Calculations on an O atom (neighbours Ga at 1.89 Å (which has 5 O), In at 2.14 Å (6 O), In at 2.24 Å (4 O), In at 2.28 Å (6 O); 2.93 Å from the defect) at an O vacancy holding one H (charge 0; as H on metal; the missing O was bonded to 2 In and 1 Zn; nearest metals In at 1.9 Å, In at 2.1 Å, Zn at 2.1 Å, Ga at 3.3 Å and Zn at 3.4 Å) in a-InGaZnO4 obtained at a quenching rate of 3 K ps⁻¹ with r²SCAN (remark: a learned potential made the glass; it may ionize in a larger cell; this form is never the stable one in HSE06) yield an atomic s spin population ρs in the PAW sphere of 0.006 electrons and a p-orbital spin population in the atom's PAW sphere of 0.030 electrons.